Simulation summary

Formula & Space group & System & Theory & Remark & ΔE$_{sub}$ [eV] \\
\hline
Ti$_6$C$_5$F & C2/m, #12 & O dopant on a C site ($\mathrm{O_{C}}$) (site 2 of 3), 1 out of 20 & HSE06 & - & -3.08 \\
Rh$_2$Mo & Pnma, #62 & Fe dopant on a Rh site ($\mathrm{Fe_{Rh}}$) (site 1 of 2), 1 out of 16 & HSE06 & doubtful: it includes the strain energy of another functional's geometry & 2.21 \\
CuSO4 & P-42c & Cl substituting for O, 1 in 16 & LDA & doubtful: it includes the strain energy of another functional's geometry & 0.82 \\
FeUSi & Pnma, #62 & Co dopant on a Fe site ($\mathrm{Co_{Fe}}$), 1 out of 8 & PET-OMat-S (machine-learned potential) & - & -0.09 \\
chalcopyrite ZnSiSb$_2$ & - & As dopant on a Sb site ($\mathrm{As_{Sb}}$), 1 out of 32 & PET-MAD-S 1.6 (machine-learned potential) & - & -0.30 \\
InCuBrI$_3$ & P1, #1 & Al dopant on an In site ($\mathrm{Al_{In}}$), 1 out of 5 & LDA & doubtful: it includes the strain energy of another functional's geometry & -0.95 \\
LaAu6Si2 & P4/mmm & In substituting for Si, 1 in 8 & vdW-DF-C09 & doubtful: it includes the strain energy of another functional's geometry & 1.03 \\
AlLi$_2$BS$_4$ & I-4, #82 & Ge dopant on a B site ($\mathrm{Ge_{B}}$), 1 out of 8 & HSE06 & - & 1.65 \\
CdPb$_5$Se$_3$Te$_3$ & P1, #1 & Sb dopant on a Te site ($\mathrm{Sb_{Te}}$) (next to 1 Cd and 5 Pb), 1 out of 6 & vdW-DF2 & doubtful: it includes the strain energy of another functional's geometry & 1.52 \\
PdAl2 & Pnma & Ga substituting for Al (10-fold site), 1 in 16 & PET-OMat-S (machine-learned potential) & - & 0.26 \\
Tl$_3$BS$_3$ & P2$_1$/m, #11 & Co dopant on a B site ($\mathrm{Co_{B}}$), 1 out of 4 & LDA & doubtful: it includes the strain energy of another functional's geometry & 1.79 \\
phi-Al$_{10}$Mn$_3$ & - & Ga dopant on an Al site ($\mathrm{Ga_{Al}}$) (13-fold site), 1 out of 20 & HSE06 & doubtful & 0.12 \\
HfCoAl & P31m & Zn substituting for Co (9-fold site), 1 in 9 & PBEsol & - & 0.46 \\
AuCu2InSn4 & P-3m1 & Pd substituting for Cu, 1 in 8 & MS-B86bl & doubtful: it includes the strain energy of another functional's geometry & -1.16 \\
ZrPt3Al2 & P63/mmc & Zn substituting for Al, 1 in 12 & PBEsol & - & 0.89 \\
HfTaV2Ge2 & P4mm & Zr substituting for Hf, 1 in 4 & PBEsol & - & -0.15 \\